DFT results

HSE06+D3(BJ) run on triclinic MoNb2Se6 in P-1, neutral Nb_Mo, supercell of 36 atoms finished: density of states N(E) averaged over approximately E_F ± 0.4 eV = 0.242 states/eV per atom
HSE run on (100) tetragonal Cu2MnS4Si surface in I-42m, 13.2 Å thick film finished: CBM depth below vacuum = 6.02 eV
GGA-PBEsol run on tetragonal Hf2Ti7Zn10Zr in I4mm finished: cell volume per atom = 15.7 Å³/atom
GGA-PBEsol run on orthorhombic Al3PtTi2 in Cmmm finished: lowest optical-branch frequency at the BZ center (negative for an imaginary mode) = 111.5 cm^-1
GGA-PBEsol run on hexagonal Hf4N3Zn in P63/mmc, C_N (site 2 of 2), 1/18 substitution finished: substitution energy E_sub = 1.50 eV
HSE run on LiCaGaN2 in P21/c, (010) surface, 6.9 Å film finished: avg. NN distance r_NN = 2.012 Å, extent of the slab's atomic coordinates along the surface normal = 5.277 Å, minimum interatomic distance = 1.828 Å
DD-RSH-CAM run on BaTl2MoWO8 in R3m finished: theoretical E_g = 5.99 eV
GGA-PBEsol run on Ba2ScP2 in C2/c, C substituting for P, 1 in 12 finished: density of states N(E) averaged over approximately E_F ± 0.4 eV = 0.549 states/eV per atom